Simulation summary

According to HSE06 on r2SCAN geometries, an In atom (neighbours O at 2.10, 2.13, 2.23 and 2.33 Å; nearest metal Ga at 2.91 Å; 1.97 Å from the defect) with the most spin in its sphere at an O vacancy (charge +1; the missing O was bonded to 2 In and 1 Ga; nearest metals Ga at 1.9 Å, In at 2.0 Å, In at 2.5 Å, Ga at 3.3 Å and In at 3.7 Å) in low-density non-crystalline InGaZnO4 (mass density 4.75 g/cm³) (remark: not checked against measurements; a learned potential made the glass; this method's Ga and In couplings were 30 to 70% too small in two measured radicals; the isotropic part lacks core polarization; this form is never the stable one in HSE06) has a ¹¹⁵In isotropic hyperfine coupling constant of 2645 MHz, a principal value of A(¹¹⁵In) with the smallest magnitude of 2572 MHz, a ¹¹⁵In hyperfine interaction along the principal axis of second-strongest coupling of 2575 MHz and a principal value of A(¹¹⁵In) with the largest magnitude of 2789 MHz.

At the LAK on r2SCAN geometries level, an In atom (neighbours O at 2.03, 2.13, 2.15, 2.17 and 2.24 Å; nearest metal Ga at 3.17 Å; 4.13 Å from the defect) at an O vacancy (charge +1; the missing O was bonded to 1 In, 2 Ga and 1 Zn; nearest metals Ga at 1.9 Å, Zn at 2.0 Å, In at 2.3 Å, Ga at 2.5 Å and Ga at 3.1 Å) in a-In–Ga–Zn–O with cation ratio In:Ga:Zn = 1:2:1 (remark: not checked against measurements; a learned potential made the glass; the isotropic part lacks core polarization; this form is never the stable one in HSE06) shows a ¹¹⁵In isotropic hyperfine coupling constant of 113 MHz, a principal value of A(¹¹⁵In) with the smallest magnitude of 111 MHz, a ¹¹⁵In hyperfine interaction along the principal axis of second-strongest coupling of 112 MHz and a principal value of A(¹¹⁵In) with the largest magnitude of 117 MHz.